Simulation summary

Task: estimate the vdW-DF3-opt1 result for Ge substituting for In in SrLa2InN (P2/m) (1 in 6) (remark: doubtful: it includes the strain energy of another functional's geometry).
Answer: substitution energy -0.33 eV

Task: estimate the GGA-PBEsol result for Fe3Al4 (C2/m).
Answer: volume 13.0 Å³ per atom